Calculated properties

With r2SCAN, we obtain for PtPd4MnAs (space group No. 123) a theoretical E_gap with SO coupling of 0.00 eV.